With DFT (PBE), we obtain for beta-trisilicon tetranitride (P6₃/m) a density of 3.132 g cm⁻³, an average nearest-neighbour interatomic distance of 1.745 Å, a lattice parameter a of 7.662 Å, a lattice constant c of 2.925 Å and a minimum distance from Si to any other atom of 1.742 Å. In the lab, Si3N4 (P63/m) shows a density of 3170 kg/m³ (β) and a = 7.618, c = 2.915 Å (β). Calculations on MgSrLi₈B₄O₁₂ (P2/m) with DFT (PBE) yield a density of 2.546 g cm⁻³, an average nearest-neighbour interatomic distance of 1.631 Å, a lattice parameter a of 8.274 Å, a length of lattice vector b of 3.413 Å, a lattice constant c of 9.305 Å and a β angle of the conventional unit cell of 91.73 deg. With DFT (PBE), we obtain for PdNi₃ (P6̄m2) a density of 9.580 g cm⁻³, an average nearest-neighbour interatomic distance of 2.503 Å, a lattice parameter a of 2.611 Å, a lattice constant c of 8.296 Å and a mean distance between the palladium site and the 12 closest atoms of 2.637 Å. With DFT (PBE), we obtain for AgSrSeH (P4/nmm) a density of 5.652 g cm⁻³, an average nearest-neighbour interatomic distance of 2.653 Å, a lattice parameter a of 4.217 Å, a lattice constant c of 9.103 Å and a mean distance between the hydrogen site and the 4 closest atoms of 2.510 Å. With DFT (r2SCAN), we obtain for NiZrHf₂Si₄ (Pm) a density of 7.900 g cm⁻³, an average nearest-neighbour interatomic distance of 2.475 Å, a lattice parameter a of 5.104 Å, a length of lattice vector b of 3.752 Å, a lattice constant c of 6.901 Å and a β angle of the conventional unit cell of 99.94 deg. Calculations on FeScGe (P6̄2m) (opposite spins on successive (0001) layers) with DFT (PBE) yield a density of 5.936 g cm⁻³ and an average nearest-neighbour interatomic distance of 2.585 Å. Calculations on K3SbTe4 (I-43m) with DFT (PBEsol) yield a density of 4.198 g cm⁻³, an average nearest-neighbour interatomic distance of 3.013 Å, a lattice parameter a of 8.401 Å and a first-shell ⟨d⟩ at the Te site of 2.754 Å. With DFT (PBE), we obtain for Zr₂CN (Fd3̄m) a density of 6.860 g cm⁻³, an average nearest-neighbour interatomic distance of 2.324 Å and a lattice parameter a of 9.312 Å. With DFT (PBE), we obtain for Zr₂BiKO₆ (Amm2) a density of 5.895 g cm⁻³, an average nearest-neighbour interatomic distance of 2.153 Å, a lattice parameter a of 8.371 Å, a length of lattice vector b of 5.863 Å, a lattice constant c of 6.044 Å and a first-shell ⟨d⟩ at the Bi site of 2.165 Å. Calculations on AlGaNSb (Pmm2) with DFT (PBEsol) yield a density of 5.277 g cm⁻³, an average nearest-neighbour interatomic distance of 2.133 Å, a lattice parameter a of 3.189 Å, a length of lattice vector b of 3.985 Å, a lattice constant c of 5.756 Å and a mean distance between the nitrogen site and the 4 closest atoms of 1.988 Å. With DFT (PBEsol), we obtain for TlNbO₃ (thallium metaniobate) (Pbcm) a density of 6.481 g cm⁻³, an average nearest-neighbour interatomic distance of 1.974 Å, a lattice parameter a of 6.007 Å, a length of lattice vector b of 10.18 Å and a mean distance between the niobium site and the 4 closest atoms of 1.858 Å. With DFT (PBEsol), we obtain for GeP₂Te₄ (I4̄m2) a density of 6.020 g cm⁻³, an average nearest-neighbour interatomic distance of 2.770 Å, a lattice parameter a of 5.608 Å, a lattice constant c of 11.31 Å and a mean distance between the phosphorus site and the 6 closest atoms of 2.791 Å. Calculations on WHfO₅ (I4mm) with DFT (PBE) yield a density of 5.351 g cm⁻³, an average nearest-neighbour interatomic distance of 1.875 Å, a lattice parameter a of 5.321 Å, a lattice constant c of 9.695 Å and a mean distance between the hafnium site and the 5 closest atoms of 2.024 Å. With DFT-LDA, we obtain for CuO (copper monoxide) (Cmcm) (under an applied pressure of 1 GPa) a density of 6.593 g cm⁻³, an average nearest-neighbour interatomic distance of 1.822 Å and a minimum distance from Cu to any other atom of 1.820 Å. Experiment gives CuO (C2/c) at ambient pressure a density of 6.4 g/cm³ (293 to 298 K). With DFT (PBEsol), we obtain for Ti₂HfPb₃O₉ (Cmmm) a density of 9.089 g cm⁻³, an average nearest-neighbour interatomic distance of 2.090 Å, a lattice parameter a of 5.626 Å, a length of lattice vector b of 16.87 Å, a lattice constant c of 4.002 Å and a mean distance between the hafnium site and the 6 closest atoms of 2.045 Å. Calculations on Sn₃TeSe₃S₂ (R3) with DFT (PBEsol) yield a density of 5.570 g cm⁻³, an average nearest-neighbour interatomic distance of 2.663 Å, a lattice parameter a of 6.602 Å, a lattice constant c of 18.60 Å and a mean distance between the tin site and the 6 closest atoms of 2.711 Å. With DFT (PBEsol), we obtain for WTaAs₄ (Cmmm) a density of 11.45 g cm⁻³, an average nearest-neighbour interatomic distance of 2.751 Å, a lattice parameter a of 4.779 Å, a length of lattice vector b of 8.439 Å, a lattice constant c of 4.778 Å and a mean distance between the arsenic site and the 10 closest atoms of 2.784 Å. Calculations on Mg₃CdO₄ (P3m1) with DFT (PBEsol) yield a density of 4.002 g cm⁻³, an average nearest-neighbour interatomic distance of 1.995 Å, a lattice parameter a of 3.336 Å, a lattice constant c of 10.73 Å and a mean distance between the magnesium site and the 4 closest atoms of 1.995 Å. With PBE+D3(BJ), we obtain for AuGaSeTe (P-3m1) a density of 7.970 g cm⁻³, a lattice parameter a of 3.733 Å, a lattice constant c of 16.34 Å and a mean distance between the gold site and the 4 closest atoms of 2.741 Å. With DFT (PBE), we obtain for IrPt3Si4 (I4mm) a density of 12.68 g cm⁻³, an average nearest-neighbour interatomic distance of 2.432 Å, a lattice parameter a of 4.814 Å, a lattice constant c of 10.06 Å and a mean distance between the iridium site and the 6 closest atoms of 2.509 Å. With DFT (PBEsol), we obtain for SnGe4S5 (R3m) a density of 4.696 g cm⁻³, an average nearest-neighbour interatomic distance of 2.604 Å, a lattice parameter a of 3.807 Å, a lattice constant c of 48.12 Å and a first-shell ⟨d⟩ at the S site of 2.697 Å. With DFT (PBEsol), we obtain for fcc Ir (Fm-3m) a density of 22.66 g cm⁻³, an average nearest-neighbour interatomic distance of 2.711 Å, a lattice parameter a of 3.833 Å and a mean distance between the iridium site and the 12 closest atoms of 2.711 Å. As measured, Ir (Fm-3m) has a density of 22.5 g/cm³ (fcc, 293 K) and a = 3.84 Å. Calculations on cubic perovskite sodium metatantalate with DFT-LDA yield a density of 7.003 g cm⁻³, an average nearest-neighbour interatomic distance of 2.117 Å, a lattice parameter a of 3.909 Å and a mean distance between the tantalum site and the 6 closest atoms of 1.955 Å. Measurements on it find a = 3.89 Å (perovskite, cubic perovskite cell). Measurements on NaTaO3 (Pnma) find a density of 7.127 g/cm³ (single crystal). With DFT (PBEsol), we obtain for CuPt-ordered Ga2PAs (R3m) a density of 4.777 g cm⁻³ and an average nearest-neighbour interatomic distance of 2.378 Å. With PBE+D3(BJ), we obtain for SnPtS₃Se (P3m1) a density of 6.395 g cm⁻³, an average nearest-neighbour interatomic distance of 2.510 Å, a lattice parameter a of 3.645 Å, a lattice constant c of 11.04 Å and a mean distance between the platinum site and the 6 closest atoms of 2.410 Å. Calculations on cubic aluminium antimonide (biaxially strained by +3% in the (001) plane) with DFT-LDA yield a density of 4.176 g cm⁻³, an average nearest-neighbour interatomic distance of 2.680 Å, a shortest bond length from Al to its first coordination sphere of 2.680 Å, a distance from Al to its farthest first-shell neighbor of 2.680 Å and an εzz (z normal to the (001) plane) of -3.129 %. As measured, unstrained AlSb (cubic, F-43m) has a density of 4.26 g/cm³ (298 K). Calculations on Pb2Si3C4Ge (R3m) with rev-vdW-DF2 yield a density of 6.654 g cm⁻³, an average nearest-neighbour interatomic distance of 2.050 Å, a lattice parameter a of 3.215 Å, a lattice constant c of 51.78 Å and a first-shell ⟨d⟩ at the Pb site of 2.258 Å. Calculations on NiPdCoMn₃ (P4mm) with DFT (PBE) yield a density of 8.168 g cm⁻³, an average nearest-neighbour interatomic distance of 2.546 Å, a lattice parameter a of 2.967 Å, a lattice constant c of 8.977 Å and a first-shell ⟨d⟩ at the Mn site of 2.614 Å. Calculations on NiPdRu₂Si₄ (Pm) with DFT (PBEsol) yield a density of 7.521 g cm⁻³, an average nearest-neighbour interatomic distance of 2.375 Å, a lattice parameter a of 5.592 Å, a length of lattice vector b of 3.046 Å, a lattice constant c of 6.216 Å and a β angle of the conventional unit cell of 90.51 deg. Calculations on AlBNAs (Cm) with r2SCAN+rVV10 yield a density of 3.846 g cm⁻³, an average nearest-neighbour interatomic distance of 1.776 Å, a lattice parameter a of 15.99 Å, a length of lattice vector b of 2.989 Å, a lattice constant c of 4.587 Å and a β angle of the conventional unit cell of 93.39 deg. With DFT (r2SCAN), we obtain for BiInSe₂ (R3̄m) a density of 6.962 g cm⁻³, an average nearest-neighbour interatomic distance of 3.026 Å, a lattice parameter a of 4.280 Å, a lattice constant c of 21.73 Å and a mean distance between the indium site and the 6 closest atoms of 3.144 Å. With PBE+D3(BJ), we obtain for TaWS₂Se₂ (P3m1) a density of 8.432 g cm⁻³, an average nearest-neighbour interatomic distance of 2.480 Å, a lattice parameter a of 3.288 Å, a lattice constant c of 12.34 Å and a mean distance between the tantalum site and the 6 closest atoms of 2.516 Å.